Ti5Se4 (I4/m), (001) surface, 3.4-Å-thick slab / hybrid DFT (HSE06) (remark: doubtful: it includes the strain energy of another functional's geometry) / surface energy 1.1 J m-2
HfOsAs (P-62m), (10-10) surface, 5.6-Å-thick slab / DFT (r2SCAN) / surface energy 2.0 J m-2
LaSc5Zn4 (P4/mmm), (101) surface, 13.1-Å-thick slab / DFT (LDA) (remark: doubtful: it includes the strain energy of another functional's geometry) / surface energy 1.5 J m-2
Ti3Pd7 (C2/m), (100) surface, 6.9-Å-thick slab / hybrid DFT (HSE06) (remark: doubtful: it includes the strain energy of another functional's geometry) / surface energy 2.0 J m-2
Nb6Cu7 (R-3m), (10-11) surface, 12.6 Å film / r2SCAN+SOC (remark: doubtful: it includes the strain energy of another functional's geometry) / surface energy 2.3 J m-2
Hf2TaNi (P4/mmm), (110) surface, 6.6 Å film / hybrid DFT (HSE06) (remark: doubtful: it includes the strain energy of another functional's geometry) / surface energy 2.0 J m-2
ScPt2Zn2Ga2 (R-3m), (0001) surface, 13.8-Å-thick slab / DFT (PBEsol) / surface energy 1.3 J m-2
TiAgCuAl (P4mm), (110) surface, 8.0-Å-thick slab / TM (remark: doubtful: it includes the strain energy of another functional's geometry) / surface energy 1.9 J m-2
Ti3WCo2 (P4/mmm), (110) surface, 8.6-Å-thick slab / EAM (force field) / surface energy 1.8 J m-2
La5YSb6 (C2/m), (010) surface, 20.4-Å-thick slab / HISS (remark: doubtful: it includes the strain energy of another functional's geometry) / surface energy 1.0 J m-2
FePd8 (I4/mmm), (100) surface, 8.2-Å-thick slab / DFT (PBEsol) / surface energy 2.1 J m-2
MgZrRhIn (F-43m), (110) surface, 11.6-Å-thick slab / LDA+SOC / surface energy 1.7 J m-2
NaAsS2 (C2/c), (001) surface, 5.5-Å-thick slab / vdW-DF2 (remark: doubtful: it includes the strain energy of another functional's geometry) / surface energy 0.2 J m-2
ordered Sn0.5Ge0.5O2 (Pmmm), (001) surface, 9.8-Å-thick slab / DFT (LDA) (remark: doubtful: it includes the strain energy of another functional's geometry) / surface energy 1.3 J m-2
BaSrMgIn (F-43m), (110) surface, 8.8 Å film / DFT (PBEsol) / surface energy 0.6 J m-2
IrCu3Al6 (P3m1), (11-20) surface, 4.1-Å-thick slab / DFT (LDA) (remark: doubtful: it includes the strain energy of another functional's geometry) / surface energy 1.7 J m-2
AgZn4 (I4/m), (110) surface, 4.3 Å film / DFT (LDA) (remark: doubtful: it includes the strain energy of another functional's geometry) / surface energy 1.2 J m-2
Sc5RuPd4 (P4/mmm), (110) surface, 9.1-Å-thick slab / PET-OMat-S (machine-learned potential) / surface energy 1.3 J m-2
Ti5WZn2 (I4/mmm), (100) surface, 4.5-Å-thick slab / DFT (r2SCAN) / surface energy 2.0 J m-2
ScRh2Si (I4/mmm), (100) surface, 8.2-Å-thick slab / r2SCAN+SOC (remark: doubtful: it includes the strain energy of another functional's geometry) / surface energy 1.6 J m-2
NiBiTe (P3m1), (11-20) surface, 12.0 Å film / r2SCAN+rVV10 (remark: doubtful: it includes the strain energy of another functional's geometry) / surface energy 0.8 J m-2
TaCo2Al (Fm-3m), (110) surface, 6.2-Å-thick slab / hybrid DFT (HSE06) (remark: doubtful: it includes the strain energy of another functional's geometry) / surface energy 2.8 J m-2
ScRu4Sn6 (I-42m), (001) surface, 14.6-Å-thick slab / DFT (LDA) (remark: doubtful: it includes the strain energy of another functional's geometry) / surface energy 1.8 J m-2
Sc4FeCo3 (I4/mmm), (100) surface, 6.5-Å-thick slab / r2SCAN+rVV10 (remark: doubtful: it includes the strain energy of another functional's geometry) / surface energy 1.9 J m-2
ordered W0.2Mo0.8Ge2 (Fmmm), (001) surface, 11.7-Å-thick slab / DFT (LDA) (remark: doubtful: it includes the strain energy of another functional's geometry) / surface energy 2.0 J m-2
beta-molybdenum digermanide, (100) surface, 4.9-Å-thick slab / DFT (r2SCAN) / surface energy 1.8 J m-2
LaMoO4 (C2/c), (010) surface, 11.4-Å-thick slab / DFT (r2SCAN) / surface energy 0.8 J m-2
niobium tetratelluride (P4/mcc), (100) surface, 13.0-Å-thick slab / AM05 / surface energy 0.1 J m-2
YGaF6 (Fm-3m), (001) surface, 8.1 Å film / hybrid DFT (HSE06) / surface energy 0.6 J m-2
CaAgBi (P6_3mc), (10-10) surface, 16.7-Å-thick slab / DFT (PBEsol) / surface energy 0.9 J m-2
Ir2Si (Fm-3m), (111) surface, 12.9-Å-thick slab / r2SCAN+SOC (remark: doubtful: it includes the strain energy of another functional's geometry) / surface energy 2.3 J m-2
AgCuGa4 (P4/mmm), (101) surface, 10.2-Å-thick slab / MACE-MPA-0 (machine-learned potential) / surface energy 0.6 J m-2